First-principles data

When tetragonal Na$_2$Mg$_2$AsP (space group No. 115) is calculated with PET-OMAD-S (machine-learned potential) (remark: without LO-TO splitting), the top zone-centre optical mode is 297 cm-1.
We ran hybrid DFT (HSE06) on hexagonal Mn$_4$GaAlN$_2$ (space group No. 187) and found that its net spin moment is 1.53 μ_B/atom.
When Li2InNiF8 (space group Cmmm) is calculated with hybrid DFT (HSE06), the cell volume per atom is 11.3 Å^3/atom.
When LaAlAs2O6 (space group R-3) is calculated with DFT (r2SCAN), the computed direct gap E$_g$,dir is 3.385 eV.
We ran SevenNet-0 (machine-learned potential) on tetragonal IrPd (space group No. 141) (in the IrNi lattice) and found that its modulus of rigidity (Hill average) is 125.6 GPa, its Young's modulus (Voigt–Reuss–Hill average) is 353.4 GPa, its elastic constant C$_{11}$ is 714.9 GPa, its elastic constant C$_{12}$ is 594.8 GPa, its elastic constant C$_{13}$ is 597.9 GPa and its elastic constant C$_{33}$ is 656.2 GPa.
When rhombohedral DyInSe$_2$ (space group No. 166) is calculated with PBEsol+SOC, the maximum spin magnetic moment on a single atom is 4.579 μB and the largest magnitude of the atomic orbital moment μ$_L$ is 2.943 μB.
We ran MACE-MPA-0 (machine-learned potential) on rhombohedral Co$_4$Ga$_3$Ge (space group No. 166) and found that its cell volume per atom is 11.9 Å^3/atom.
We ran BEEF-vdW on C2As2F12N2Te4 (space group P21/c) (at 8 GPa) and found that its average electron effective mass is 0.70 m_e.